Calculated properties

[hybrid DFT (HSE06)] Au4SrCa (space group C2/m): electronic DOS in a window of about ±0.4 eV centered on the Fermi energy = 0.283 states/eV per atom
[DFT (r2SCAN)] Zn6TiZrY4 (space group C2/m): lowest zone-center optical phonon frequency (negative if imaginary) = 66.32 cm⁻¹
[MACE-MPA-0+D3(BJ) (machine-learned potential)] elemental nitrogen (space group C2221): cell volume per atom = 23 Å³/atom
[DFT (r2SCAN)] Ta3Nb (space group Immm), pressurized to 8 GPa (remark: without LO-TO splitting): highest-frequency Γ mode without LO–TO splitting = 206 cm⁻¹
[hybrid DFT (HSE06)] NiFe2Hf3 (space group P4/mmm), +3% axial strain along [100] at fixed cross-section: theoretical energy gap = 0.0 eV
[MACE-MPA-0+D3(BJ) (machine-learned potential)] YGaSe3 (space group P3m1): cell volume per atom = 27 Å³/atom
[DFT (PBEsol)] NiMn2Cr (space group Fm-3m) (remark: doubtful): a-axis length = 5.645 Å, ρ = 8.143 g/cm^3, average nearest-neighbor distance ⟨dNN⟩ = 2.445 Å, smallest first-neighbour distance of manganese = 2.445 Å, longest Mn–neighbour distance in the first coordination sphere = 2.445 Å
[DFT (r2SCAN)] CrNi2S4 (space group I-42m) (remark: doubtful: it includes the strain energy of another functional's geometry): heat of formation = -0.5 eV atom⁻¹
[DFT (LDA)] Zr2S (space group P63/mmc), +1.5% uniaxial strain parallel to [0001]: electronic DOS in a window of about ±0.2 eV centered on the Fermi energy = 0.499 states/eV per atom, strain-induced change in total energy = 3.346 meV atom⁻¹, uniaxial stress (tension positive) = 3.075 GPa
[hybrid DFT (HSE06)] B2AsSb (space group R3m), +3% uniaxial strain parallel to [1-100]: theoretical energy gap = 1.1 eV
[MS-PBEl] LaIrSb (space group I41md): electronic DOS in a window of about ±0.2 eV centered on the Fermi energy = 0.496 states/eV per atom
[DFT (PBEsol)] OsNaF6 (space group R-3m) (remark: without LO-TO splitting): highest-frequency Γ mode without LO–TO splitting = 673 cm⁻¹
[DFT (r2SCAN)] MoWSi3C5 (space group R3m): a-axis length = 3.098 Å, c = 41.02 Å, ρ = 6.198 g/cm^3, average nearest-neighbor distance ⟨dNN⟩ = 1.918 Å
[DFT (r2SCAN)] Al3PSb2 (space group P3m1): cell volume per atom = 26 Å³/atom
[DFT (r2SCAN)] SnAg2SSe2 (space group Cmc21) (remark: doubtful: the gap is so narrow that the bands may be inverted): me* = 0.07 mₑ
[DFT (PBEsol)] Ga2InTe2 (space group R3m): bulk modulus K = 42 GPa